## P63/mmc AuSn(10-11) on F-43m ScAuSn(100)
r²SCAN+rVV10 results
remark: this method failed a lab check: work of separation
work of separation per unit area: 2.04 J/m^2

## MoSi2N4/WSTe bilayer
r²SCAN+rVV10 with HSE06 band edges results
remark: this method failed a lab check: barrier for holes
valence band offset ΔEv (positive if lower in MoSi2N4): 1.42 eV